The (101) surface plane of Hf3 Mn2 Pd1 [P4/mmm] (9.0 Å film) was studied in PBEsol, where its mean density of states in a window of roughly ±0.2 eV centred on EF equals 0.832 states/eV per atom, its degree of spin polarisation around EF equals -24.42 % and its maximum site-projected spin moment equals 3.645 μ_B.

The (100) surface plane of Nb2 Te3 [C2/m] (6.2 Å film) was studied in LDA, where its mean density of states in a window of roughly ±0.2 eV centred on EF equals 0.550 states/eV per atom.

A (100) film of SrAu5Zn (about 11 Å thick) was studied in PBEsol (remark: doubtful), where its mean density of states in a window of roughly ±0.2 eV centred on EF equals 0.322 states/eV per atom.

The (001) surface plane of Ca3 In1 Mg1 [Cmcm] (5.4 Å film) was studied in HSE06, where its mean density of states in a window of roughly ±0.2 eV centred on EF equals 0.577 states/eV per atom.

The (10-10) surface plane of Ge1 S1 Sc2 [R-3m] (5.4 Å film) was studied in HSE06, where its mean density of states in a window of roughly ±0.2 eV centred on EF equals 0.427 states/eV per atom.

The (110) surface of VRu2Zn [Fm-3m] (8.4 Å film) was studied in r²SCAN, where its mean density of states in a window of roughly ±0.2 eV centred on EF equals 0.693 states/eV per atom.

Within PBEsol, Mn2FeB2 [P4/mbm] is found to have a mean density of states in a window of roughly ±0.2 eV centred on EF of 0.800 states/eV per atom, a degree of spin polarisation around EF of 18.97 %, a G_VRH of 172.5 GPa, a Young's modulus (Voigt–Reuss–Hill average) of 426.9 GPa, an elastic stiffness c11 of 487.2 GPa and an elastic stiffness c12 of 137.3 GPa.

The (001) surface plane of Ga1 In1 Zn1 [C2/m] (6.0 Å film) was studied in HSE03+SOC (remark: doubtful), where its mean density of states in a window of roughly ±0.2 eV centred on EF equals 0.354 states/eV per atom.

Within r²SCAN, the (100) surface plane of Au1 Co2 Hf2 [P4/mbm] (3.5 Å film) is found to have a mean density of states in a window of roughly ±0.2 eV centred on EF of 0.601 states/eV per atom and a maximum site-projected spin moment of 1.366 μ_B.

The (11-20) surface plane of Au2 Bi1 Cu2 Sn3 [P3m1] (6.4 Å film) was studied in LDA (remark: doubtful), where its mean density of states in a window of roughly ±0.2 eV centred on EF equals 0.450 states/eV per atom.

Within PBEsol, the (101) surface plane of Al2 Cu1 Ni3 [P4/mmm] (8.2 Å film) is found to have a mean density of states in a window of roughly ±0.2 eV centred on EF of 0.556 states/eV per atom.

Within HSE06, C3 Ta2 W1 [I4/mmm] is found to have a mean density of states in a window of roughly ±0.2 eV centred on EF of 0.320 states/eV per atom.